{"compound": "smithsonite (ZnCO3)", "space_group": "R-3c", "method": "G0W0 from r2SCAN", "calculated minimum direct gap minus fundamental gap from G0W0, excluding exciton binding [eV]": 0.97}
{"compound": "TiV2MoO10", "space_group": "P4/n", "method": "G0W0 from r2SCAN", "calculated minimum direct gap minus fundamental gap from G0W0, excluding exciton binding [eV]": 0.00}
{"compound": "beryllium oxide", "space_group": "Fm-3m", "method": "G0W0 from r2SCAN", "calculated minimum direct gap minus fundamental gap from G0W0, excluding exciton binding [eV]": 0.28}
{"compound": "MgGa2SiP4", "space_group": "I-42m", "method": "G0W0 from r2SCAN", "calculated minimum direct gap minus fundamental gap from G0W0, excluding exciton binding [eV]": 0.00}
{"compound": "RaBa3SrO(O2)4", "space_group": "I4mm", "method": "G0W0 from r2SCAN", "calculated minimum direct gap minus fundamental gap from G0W0, excluding exciton binding [eV]": 0.00}
{"compound": "sodium gallate", "space_group": "Pnma", "method": "G0W0 from r2SCAN", "calculated minimum direct gap minus fundamental gap from G0W0, excluding exciton binding [eV]": 0.01}
{"compound": "PbSn3O8", "space_group": "Cmmm", "method": "G0W0 from r2SCAN", "calculated minimum direct gap minus fundamental gap from G0W0, excluding exciton binding [eV]": 0.00}
{"compound": "Hf3Sn5O16", "space_group": "C2", "method": "G0W0 from r2SCAN", "calculated minimum direct gap minus fundamental gap from G0W0, excluding exciton binding [eV]": 0.06}
{"compound": "Sr3CaSe4", "space_group": "Cmmm", "method": "G0W0 from r2SCAN", "calculated minimum direct gap minus fundamental gap from G0W0, excluding exciton binding [eV]": 0.03}
{"compound": "ZnBe4Se5", "space_group": "P21", "method": "G0W0 from r2SCAN", "calculated minimum direct gap minus fundamental gap from G0W0, excluding exciton binding [eV]": 0.31}
{"compound": "orthorhombic lanthanum scandate", "space_group": "Pnma", "method": "G0W0 from r2SCAN", "calculated minimum direct gap minus fundamental gap from G0W0, excluding exciton binding [eV]": 0.00}
{"compound": "gallium(III) sulfide", "space_group": "I-42d", "method": "G0W0 from r2SCAN", "calculated minimum direct gap minus fundamental gap from G0W0, excluding exciton binding [eV]": 0.00}
{"compound": "GeSiS3", "space_group": "P21/c", "method": "G0W0 from r2SCAN", "calculated minimum direct gap minus fundamental gap from G0W0, excluding exciton binding [eV]": 0.02}
{"compound": "Cs2MgTe2", "space_group": "P42/mcm", "method": "G0W0 from r2SCAN", "calculated minimum direct gap minus fundamental gap from G0W0, excluding exciton binding [eV]": 0.00}
{"compound": "Ca3Cd2O5", "space_group": "Immm", "method": "G0W0 from r2SCAN", "calculated minimum direct gap minus fundamental gap from G0W0, excluding exciton binding [eV]": 0.36}
{"compound": "BaLaMgSbO6", "space_group": "Pc", "method": "G0W0 from r2SCAN", "calculated minimum direct gap minus fundamental gap from G0W0, excluding exciton binding [eV]": 0.07}